Calculated properties

TS1 for H₃PO₄-assisted Si–N hydrolysis of Si(NHSiH₃)(NH₂)₂-NH₂ (Si3N4 cluster model) in water, 3 further explicit waters, etchant at 1 mol/L, associative path; at this point: Si-O forms | B3LYP-D4/C-PCM | Si-N distance (bond to the leaving group): 1.738 Å | magnitude of the imaginary frequency: 118 cm-1 | Si-O distance (forming bond): 2.376 Å | angle between the forming bond and the bond to the leaving group: 83 degrees
first intermediate in the aqueous cleavage of the Si-N bond of Si(NHSiH3)(OH)2-NHSiH3 (a cluster model of silicon nitride) by F⁻, 3 further explicit waters, etchant at 1 mol/L, associative path; at this point: adduct | B3LYP-D4/C-PCM | Si-N distance (bond to the leaving group): 1.744 Å | Si-F distance (new bond): 1.767 Å | angle between the new bond and the bond to the leaving group: 88 degrees
first intermediate in the aqueous cleavage of the Si-N bond of Si(NH2)3-NHSiH3 (a cluster model of silicon nitride) by water, 3 further explicit waters, in pure water, associative path; at this point: adduct | B3LYP-D4/C-PCM | Si-N distance (bond to the leaving group): 1.746 Å | Si-O distance (new bond): 1.755 Å | angle between the new bond and the bond to the leaving group: 95 degrees
first transition state in the aqueous cleavage of the Si-N bond of Si(NH2)3-NHBH2 (a cluster model of SiBN) by acid hydrolysis with H3O⁺, 3 further explicit waters, etchant at 1 mol/L, associative path; at this point: Si-O forms | B3LYP-D4/C-PCM | Si-N distance (bond to the leaving group): 1.731 Å | magnitude of the imaginary frequency: 51 cm-1 | Si-O distance (forming bond): 2.653 Å | angle between the forming bond and the bond to the leaving group: 78 degrees
second intermediate in the aqueous cleavage of the Si-N bond of Si(NH2)(OH)2-N(SiH3)2 (a cluster model of silicon nitride) by acid hydrolysis with H3O⁺, 3 further explicit waters, etchant at 1 mol/L, associative path; at this point: adduct | B3LYP-D4/C-PCM | Si-N distance (bond to the leaving group): 1.755 Å
intermediate in the aqueous cleavage of the Si-N bond of Si(NH2)2(OH)-N(SiH3)2 (a cluster model of silicon nitride) by water, 3 further explicit waters, in pure water, associative path; at this point: adduct | B3LYP-D4/C-PCM | Si-N distance (bond to the leaving group): 1.773 Å
second transition state in the aqueous cleavage of the Si-N bond of Si(OH)-NH at a corner of the cage Si4(NH)6, whose other corners bear H (a cluster model of silicon nitride) by acid hydrolysis with H3O⁺, 3 further explicit waters, etchant at 1 mol/L, associative path; at this point: Si-N breaks and H transfer | B3LYP-D4/C-PCM | Si-N distance (bond to the leaving group): 2.351 Å | magnitude of the imaginary frequency: 138 cm-1
third intermediate in the aqueous cleavage of the Si-N bond of Si(NH2)2F-NHSiH3 (a cluster model of silicon nitride) by acid hydrolysis with H3O⁺, 1 further explicit water, etchant at 1 mol/L, associative path; at this point: adduct | B3LYP-D4/C-PCM | Si-N distance (bond to the leaving group): 1.977 Å
first intermediate in the NH₃-assisted hydrolysis of the Si-N bond of the silicon nitride cluster model Si(NHSiH₃)₃-NH₂ in aqueous solution, 3 further explicit waters, etchant at 1 mol/L, associative path; at this point: adduct | B3LYP-D4/C-PCM | Si-N distance (bond to the leaving group): 1.778 Å | Si-O distance (new bond): 1.871 Å | angle between the new bond and the bond to the leaving group: 89 degrees
second activated complex in the rupture of the Si–N bond of Si(NH₂)₂F–NHSiH₃ (a cluster mimicking silicon nitride) by HF₂⁻ in aqueous medium, 1 further explicit water, etchant at 1 mol/L, associative path; at this point: 2 H transfers | B3LYP-D4/C-PCM | Si-N distance (bond to the leaving group): 1.745 Å | magnitude of the imaginary frequency: 937 cm-1
third transition state in the aqueous cleavage of the Si-N bond of Si(NH2)3-NHSi(NH2)3 (a cluster model of silicon nitride) by water, 3 further explicit waters, in pure water, associative path; at this point: Si-N breaks | B3LYP-D4/C-PCM | Si-N distance (bond to the leaving group): 2.481 Å | magnitude of the imaginary frequency: 122 cm-1
seventh transition state in the aqueous cleavage of the Si-N bond of Si(NH2)2F-NHSiH3 (a cluster model of silicon nitride) by acid hydrolysis with H3O⁺, 6 further explicit waters, etchant at 1 mol/L, associative path; at this point: Si-N breaks | B3LYP-D4/C-PCM | Si-N distance (bond to the leaving group): 2.978 Å | magnitude of the imaginary frequency: 168 cm-1